Compound, Space group, Case, Functional, Remark, Formation energy [eV]
ZrCu₄Zn, F4̄3m, "neutral Zn monovacancy, relative to the pure elements, supercell of 24 atoms", HSE06 hybrid DFT, doubtful: it includes the strain energy of another functional's geometry, 2.2
Zr₂PtNiGe₄, Pm, "neutral Ni antisite on the Ge site (next to 3 Ge, 2 Ni, 1 Pt and 3 Zr), relative to the pure elements, supercell of 32 atoms", GGA-PBEsol, -, 0.7
LaF₂I, R3̄m, "neutral F monovacancy (6-fold site), relative to the pure elements, supercell of 32 atoms", r²SCAN+D3(BJ), -, 6.4
ScPd5S, P4/mmm, "neutral Sc interstitial, 28-atom cell, from the pure elements", PET-OMAD-S (machine-learned potential), -, -0.6
Zr₇C₂N₅, P1̄, "neutral Zr monovacancy (next to 6 N), relative to the pure elements, supercell of 28 atoms", SCAN+rVV10, doubtful: it includes the strain energy of another functional's geometry, 3.4
PtPdNi₃, C2/m, "neutral Pd antisite on the Ni site (next to 10 Ni and 2 Pt), relative to the pure elements, supercell of 30 atoms", AM05, doubtful: it includes the strain energy of another functional's geometry, 0.0
MgBeSe₂, Cm, "neutral Mg monovacancy (site 2 of 2), relative to the pure elements, supercell of 48 atoms", GGA-PBEsol, doubtful, 4.5
Sr₅Al₅Sn, P6̄m2, "neutral Sr monovacancy (16-fold site), relative to the pure elements, supercell of 44 atoms", r2SCAN meta-GGA, -, 1.6